Task: estimate the hybrid DFT (HSE06) result for orthorhombic TiPSe (space group Immm).
Answer: volume 16 A^3/atom

Q: What does BEEF-vdW give for rhombohedral Al2MgTe4 (space group R-3m)?
A: The lowest q = 0 optical phonon frequency ν_opt (minus sign if imaginary) is 20.69 cm^-1.

Q: What does DFT (r2SCAN) give for Mn2RuC6As6 (space group P-31m) (remark: without LO-TO splitting)?
A: The top zone-centre optical mode is 1131 cm^-1.

Task: estimate the DFT (r2SCAN) result for tetragonal AuNbTi (space group P4/nmm) (at a pressure of 8 GPa).
Answer: volume 16 A^3/atom

Task: estimate the WC result for tetragonal Al2RhRu2Ta (space group P4mm).
Answer: volume 14 A^3/atom

Task: estimate the r2SCAN+D3(BJ) result for ZrTa3Ge4Te4 (space group I4mm).
Answer: volume 22 A^3/atom

Q: What does r2SCAN+D3(BJ) give for Ga4AsBi3 (space group P-43m) (remark: doubtful: it includes the strain energy of another functional's geometry)?
A: The heat of formation is -0.1 eV atom⁻¹.

Q: What does DFT (r2SCAN) give for rhombohedral InYTe2 (space group R-3m)?
A: The heat of formation is -1.2 eV atom⁻¹.

Task: estimate the DFT (LDA) result for Ta2WCu (space group Fm-3m).
Answer: calculated energy band gap 0.0 eV

Q: What does r2SCAN+rVV10 give for tetragonal Cu4FeS4 (space group I-42m) (at a pressure of 3 GPa)?
A: The volume is 16 A^3/atom.

Q: What does DFT (PBEsol) give for tetragonal Ba2As (space group I4/mmm) (+3% biaxial (100) strain at constant perpendicular cell length)?
A: The calculated energy band gap is 0.0 eV.

Task: estimate the PET-MAD-S 1.6 (machine-learned potential) result for MgVGe (space group P4/nmm) (at 6 GPa) (remark: without LO-TO splitting).
Answer: top zone-centre optical mode 327 cm^-1

Task: estimate the DFT (PBEsol) result for monoclinic CrCa2SbO6 (space group C2/m).
Answer: volumetric mass density 5.078 g/cm3, mean NN distance 2.040 angstrom, lattice parameter along the a axis 9.394 angstrom, lattice parameter b 5.450 angstrom, c 5.476 angstrom and conventional-cell β 125.3 degrees

Q: What does DFT (PBEsol) give for tetragonal AgLaMgCa (space group P4mm) (remark: without LO-TO splitting)?
A: The top zone-centre optical mode is 198 cm^-1.

Task: estimate the DFT (r2SCAN) result for orthorhombic In4NPAs2 (space group Amm2).
Answer: volumetric mass density 5.618 g/cm3, mean NN distance 2.396 angstrom, lattice parameter along the a axis 4.078 angstrom, lattice parameter b 8.190 angstrom, c 11.58 angstrom and average nearest-neighbor distance for indium atoms 2.331 angstrom

Q: What does DFT (LDA) give for InAlB2N4 (space group Pm)?
A: The calculated energy band gap is 2.2 eV.

Task: estimate the DFT (r2SCAN) result for trigonal ZnHgBe2Te4 (space group P3m1).
Answer: calculated energy band gap 1.1 eV

Q: What does rev-vdW-DF2 give for rhombohedral CdPb3Se2Te2 (space group R-3m)?
A: The directionally averaged hole effective mass (harmonic mean) is 0.305 m₀.

Q: What does rVV10 give for trigonal Mn2BeO8 (space group P-3m1)?
A: The volume is 13 A^3/atom.

Q: What does hybrid DFT (HSE06) give for rhombohedral AlMg3Ca2 (space group R-3m) (remark: doubtful: it includes the strain energy of another functional's geometry)?
A: The heat of formation is -0.1 eV atom⁻¹.

Task: estimate the AM05 result for hexagonal NiSrP (space group P-6m2) (keeping the SrPtP lattice).
Answer: electronic DOS in a window of about ±0.2 eV centered on the Fermi energy 0.760 states/eV per atom and ⟨vF⟩ 3.737 10⁵ m/s

Q: What does DFT (PBEsol) give for LaZn3Si (space group I4mm)?
A: The lowest q = 0 optical phonon frequency ν_opt (minus sign if imaginary) is 92.27 cm^-1, the e-ph resistivity at 300 K (I ∥ ab) is 19.44 μΩ-cm, the c-axis electron-phonon resistivity at 300 K is 46.80 μΩ-cm, the total EPC strength λ is 0.298 and the mean free path of electrons at 300 K is 10.20 nm.

Q: What does DFT (r2SCAN) give for tetragonal Al2GaScN4 (space group P-42m) (under uniaxial strain of -4.5% in the [001] direction)?
A: The lattice parameter along the a axis is 4.597 angstrom, the c is 4.366 angstrom, the volumetric mass density is 4.044 g/cm3, the mean NN distance is 1.934 angstrom, the shortest Ga–neighbor distance in the first coordination shell is 1.969 angstrom and the largest Ga–ligand distance in the first coordination shell is 1.969 angstrom.

Q: What does DFT (PBEsol) give for triclinic YInNa2IBr5 (space group P1) (keeping the Na2InSbIBr5 lattice)?
A: The calculated energy band gap is 2.9 eV.

Q: What does hybrid DFT (HSE06) give for OsRuFe2P8 (space group C2/m) (+2% uniaxial strain along [001])?
A: The calculated Eg^dir is 1.527 eV, the strain energy per atom is 7.879 meV atom⁻¹ and the uniaxial tensile stress (negative in compression) is 9.277 GPa.

Task: estimate the MS1 result for rhombohedral RuNaF6 (space group R-3) (biaxially strained by -1% in the (0001) plane).
Answer: largest single-site spin moment (m_max) 2.171 μ_B, strain energy per atom 0.591 meV atom⁻¹ and mean in-plane normal stress in the tension-positive convention -0.071 GPa

Task: estimate the BEEF-vdW result for orthorhombic ZnGaAg2Sr (space group Imm2).
Answer: electronic DOS in a window of about ±0.2 eV centered on the Fermi energy 0.487 states/eV per atom

Q: What does DFT (PBEsol) give for cubic Ag7Ir (space group Fm-3m)?
A: The heat of formation is 0.2 eV atom⁻¹.

Task: estimate the DFT (PBEsol) result for Ti4N3 (space group Cmmm) (-2.25% uniaxial strain along [010], other dimensions held) (remark: without LO-TO splitting).
Answer: top zone-centre optical mode 671 cm^-1

Task: estimate the DFT (PBEsol) result for tetragonal In5P3Sb2 (space group I-4m2).
Answer: compression modulus 55 GPa

Task: estimate the DFT (LDA) result for TaO (space group Fm-3m) (on the lattice of TaC).
Answer: electronic DOS in a window of about ±0.2 eV centered on the Fermi energy 0.638 states/eV per atom and ⟨vF⟩ 8.203 10⁵ m/s

Q: What does DFT (LDA) give for rhombohedral W4Ta (space group R-3m)?
A: The electronic DOS in a window of about ±0.2 eV centered on the Fermi energy is 0.386 states/eV per atom.